VRh [Pm-3m]
functional: HSE
density of electronic states g(E) within roughly 0.2 eV on either side of the Fermi level: 0.536 states/eV per atom
near-EF spin polarization: 75.77 %
highest spin magnetic moment among all atomic sites: 1.800 Bohr magnetons

Ag2HfI6 [R-3]
functional: PET-OMat-S+D3(BJ) (machine-learned potential)
Hill shear modulus: 7.94 GPa
Young's modulus E in the Hill approximation: 20.80 GPa
C11: 34.65 GPa
C12: 18.27 GPa
C13: 9.76 GPa
C33: 24.40 GPa

ordered Cd0.5Mg0.5S0.5Te0.5 [Pmm2]
functional: HSE
calculated energy band gap: 1.92 eV

YRu2SiP [I4mm]
functional: TM
enthalpy of formation: -1.08 eV/atom